Formula & Case & Functional & Wiberg bond order between the central Al and the leaving O & IAO charge on the central Al atom [e] & IAO atomic charge on the departing O atom [e] & Wiberg bond order (WBO) of the forming aluminum–fluorine bond \\
\hline
TS1 (Al(OH)F(H$_2$O)-OAl(OH)$_2$(H$_2$O) + HF, Al–O cleavage, Al$_2$O$_3$ cluster model, aq.) & 3 further explicit waters, etchant at 1 mol/L, a path on which the metal first binds the new group; at this point: Al-F forms & ωB97M-V/SMD//B3LYP-D4 & 0.45 & 1.56 & -0.89 & 0.10 \\